DFT results

## Ag<sub>6</sub>NiRh<sub>2</sub>Au<sub>3</sub> [Cmmm, orthorhombic]
DFT (LDA) results
mean density of states in a window of roughly ±0.4 eV centred on E<sub>F</sub>: 0.918 states/eV per atom
spin polarization near the Fermi level: -21.83 %
maximum atom-resolved spin moment: 0.467 μ_B

## Ge<sub>2</sub>Si<sub>5</sub>C<sub>5</sub> [P3m1, trigonal], neutral silicon interstitial, 48-atom cell, from the pure elements
DFT-HSE06 results
remark: doubtful: it includes the strain energy of another functional's geometry
formation enthalpy: 2.01 eV

## Y2Rh2In [Immm], (010) surface, 8.7 Å film
DFT-r2SCAN results
mean density of states in a window of roughly ±0.2 eV centred on E<sub>F</sub>: 0.670 states/eV per atom

## Ta<sub>2</sub>IrCo<sub>2</sub> [P4/mbm, tetragonal]
DFT-PBEsol results
mean density of states in a window of roughly ±0.4 eV centred on E<sub>F</sub>: 0.862 states/eV per atom

## MgZr<sub>2</sub>N<sub>3</sub> [Pnma, orthorhombic], substitutional cadmium on the magnesium site, 1 in 8
DFT-HSE06 results
mean density of states in a window of roughly ±0.4 eV centred on E<sub>F</sub>: 0.138 states/eV per atom

## Mo4S2Se3Te3 [P1], neutral Te-on-S antisite (site 2 of 2), 24-atom cell, from the pure elements
r²SCAN+rVV10 results
formation enthalpy: 1.31 eV

## AlB<sub>5</sub>P<sub>5</sub>As [Pm, monoclinic], neutral missing phosphorus atom (site 2 of 5), 24-atom cell, from the pure elements
SevenNet-l3i5 (machine-learned potential) results
remark: doubtful: the cell, or its vacuum, may be too small for this result
formation enthalpy: 4.40 eV

## SnMoTe<sub>4</sub> [P-6m2, hexagonal], neutral antisite tellurium on the tin sublattice, 24-atom cell, from the pure elements
rVV10 results
remark: doubtful
formation enthalpy: 0.64 eV

## YbCuSb [P6<sub>3</sub>mc, hexagonal], (11-20)-oriented surface, 6.7 Å film
SevenNet-l3i5 (machine-learned potential) results
surface energy: 0.77 J/m^2

## Mn5Co [P-62m], (10-10) surface, 3.7 Å film
DFT-PBEsol results
remark: doubtful
magnetic moment per atom: 1.07 μ_B/atom

## TiRuSi [Pnma, orthorhombic], (100)-oriented surface, 9.0 Å film
DFT-r2SCAN results
work function: 4.75 eV

## RhCo4Ga5 [P4/mmm]
DFT-r2SCAN results
remark: doubtful
elastic modulus C<sub>33</sub>: 226.8 GPa
elastic modulus C<sub>44</sub>: 112.2 GPa
isotropic Poisson ratio (VRH): 0.320
speed of sound (longitudinal, polycrystalline): 5.542 km s⁻¹
isotropic aggregate V<sub>S</sub>: 2.852 km s⁻¹
Debye temperature from elastic constants: 415.0 K

## SrCuBi [P-6m2, hexagonal], (11-20)-oriented surface, 9.1 Å film
DFT-r2SCAN results
E<sub>vac</sub> − E<sub>CBM</sub>: 3.19 eV

## In<sub>2</sub>PAs [Pmn2<sub>1</sub>, orthorhombic]
DFT-r2SCAN results
calculated E<sub>g</sub> (direct): 0.409 eV

## Rb2PdF3Cl [Amm2]
DFT-r2SCAN results
remark: doubtful
electron effective mass m*: 2.11 m_0

## Cr4SnS8 [F-43m]
HSEsol results
maximum atom-resolved spin moment: 2.978 μ_B